DFT results

Ti<sub>3</sub>Ta [Fm-3m]
functional: PBEsol
remark: doubtful
volume: 17 Å³/atom

NbSe<sub>2</sub> [P6<sub>3</sub>/mmc]
functional: GFN1-xTB (tight binding)
remark: without LO-TO splitting
highest zone-center phonon: 263 cm-1

CdSn2ZnO4 [P4mm]
functional: rVV10
volume: 16 Å³/atom

InGa2N3 [I-4m2], +1% biaxial strain in the (001) plane
functional: PBE+D3
theoretical band gap: 0.7 eV

Ge4SSeTe2 [Pm], [100]–[010] shear strain: +2.25%
functional: rev-vdW-DF2
energy relative to the unstrained cell: 1.552 meV/atom
shear stress: 0.871 GPa

Zr<sub>2</sub>As<sub>2</sub>ClBr, isolated sheet
functional: PBE
theoretical band gap: 1.1 eV

RuW [P4/mmm]
functional: revPBE+SOC
density of states within about 0.2 eV of the Fermi level: 1.010 states/eV per atom
mean Fermi velocity: 5.778 10⁵ m/s

CuTlO2 [R-3m], on the lattice of NaTlO2
functional: PBE
magnetic moment: 0.0 μB/atom